- BeCr2S4 (Fd-3m): r2SCAN net magnetization 0.0 μB/atom
- LuTiO$_3$Cl (C2/m): PBE net magnetization 0.0 μB/atom
- AgHgSBr (P2/m): r2SCAN net magnetization 0.0 μB/atom
- Sr$_2$GaOsO$_6$ (R-3m): r²SCAN+rVV10 net magnetization 0.0 μB/atom
- La2O2Cl (I4/mmm): r²SCAN+rVV10 net magnetization 0.0 μB/atom
- TiV$_2$Al (P4$_2$/mmc): PBE net magnetization 0.0 μB/atom
- SrP$_2$O$_6$ (strontium metaphosphate) (C2): r2SCAN net magnetization 0.0 μB/atom
- SbClF$_8$ (P-1): r²SCAN+rVV10 net magnetization 0.0 μB/atom